Calculated properties

According to r²SCAN, interstitial O in amorphous Ga-Zn oxide (Ga:Zn = 2:1) (charge 0, as a peroxide ion, with O bonded to Ga at 1.85 Å, Ga at 1.97 Å, and O bonded to Zn at 2.03 Å, Ga at 2.13 Å) (remark: a learned potential made the glass) has a d_O–O of 1.480 Å, a harmonic wavenumber of the highest localised defect vibration (host immobilised) of 868 cm^-1 and a Bader charge averaged over those O atoms of -0.71 e.